| Crystal | Symmetry | System | Method | Result |
|---|---|---|---|---|
| SrYAuSe3 | P21/m | - | r2SCAN | volume 26.2 Å³/atom |
| A15 Cr3Pt | - | Re at the Pt position (Re_Pt), 25% Re doping | PBEsol+DMFT | largest lasting moment of a d shell in the paramagnet 0.450 μB; largest instantaneous moment of a d shell 2.076 μB |
| K2Cr2O7 | C2/c | neutral Cr vacancy, 44-atom cell | HSE06 | mean outward shift of the defect site's first shell of neighbours -0.332 Å; largest shift of a host atom 0.903 Å |
| RbKZn2P2 | P-3m1 | (11-20) surface plane, slab thickness = 10.1 Å | LDA | ionization potential 3.62 eV |